{"formula": "Cs1 La2 O8 Rb1 Si2", "sg": "P2₁, no. 4", "xc": "r2SCAN meta-GGA", "mass density [g/cm3]": 5.37, "energy above the lowest-energy combination of other phases [meV/atom]": 37, "cohesive energy Ec [eV/atom]": 6.06}
{"formula": "Y2GaAl5", "sg": "Cmcm", "case": "spin-orbit: if heavy", "xc": "r2SCAN meta-GGA", "phonon-limited resistivity at room temperature along the most conductive direction (r2SCAN, with any spin-orbit correction) [μΩ-cm]": 11.09, "maximum-to-minimum directional resistivity ratio from r2SCAN with any spin-orbit coupling correction": 1.53, "phonon-limited electrical resistivity at 77 K from the Ziman formula [μΩ-cm]": 1.75, "temperature coefficient of the phonon-limited resistivity at room temperature (r2SCAN, with any spin-orbit correction) [% per K]": 0.381, "electron Drude lifetime τD at room temperature from r2SCAN, with spin–orbit correction if any [fs]": 17.0, "r2SCAN plasma energy including any spin-orbit correction [eV]": 4.48}
{"formula": "Al6 O12 W1(102) surface", "sg": "P1, no. 1", "xc": "r2SCAN meta-GGA", "remark": "may be polar", "surface energy [J/m2]": 1.8}
{"formula": "Sb4 Se5 Te1", "sg": "R3̄m, no. 166", "xc": "r2SCAN+rVV10", "magnetization M [μB per atom]": 0.0}
{"formula": "Ge1 O6 Te1 Zn1", "sg": "P312, no. 149", "xc": "r2SCAN meta-GGA", "B0 [GPa]": 154}
{"formula": "Zn2I5Cl", "sg": "P21/m", "case": "(001) surface", "xc": "r2SCAN meta-GGA", "ionisation energy [eV]": 5.9}
{"formula": "Ge2 Mn3 Sn1(202̄1) surface", "sg": "P6/mmm, no. 191", "xc": "r2SCAN meta-GGA", "surface energy [J/m2]": 1.1}
{"formula": "Cu2 Si2 Y1(102) surface", "sg": "I4/mmm, no. 139", "xc": "DFT (PBEsol)", "surface energy [J/m2]": 1.7}